When K2 P2 Pd1 (Cmcm) is calculated with BSE on r2SCAN, the P K-edge linear dichroism is 0.20 Mb and the Bethe-Salpeter exciton binding energy Eb of the first P 1s absorption peak is 1.0 eV. We ran DFT-r2SCAN on Ba1 Cu1 Sb1 (P6₃/mmc) and found that its incompressibility is 49 GPa. When As3 S4 Y8 (C2/m) is calculated with DFT-r2SCAN, the formation enthalpy is -1.94 eV atom⁻¹. When a (21̄0)-oriented surface of In5 Pb1 Sb3 Te1 (P1) is calculated with r2SCAN+rVV10, the E_surf is 0.49 J/m². When Cu1 Ga3 Ta2 (P6₃/mmc) is calculated with DFT-r2SCAN, the incompressibility is 182 GPa. We ran r2SCAN+U on Ni1 O6 Sr2 U1 (P2₁/c) (remark: the magnetic order is undecided) and found that its max. atomic moment is 1.69 Bohr magnetons, its μ0M is 0.00 T and its min(E_non-FM) − EFM is 0.0 meV per magnetic atom. When KBaSb (P-62m) is calculated with r2SCAN+rVV10, the shear modulus of elasticity is 14 GPa and the E is 36 GPa. When a (111̄)-oriented surface of As1 Mg2 P3 Sn2 (C2) is calculated with r2SCAN+rVV10, the E_surf is 0.87 J/m².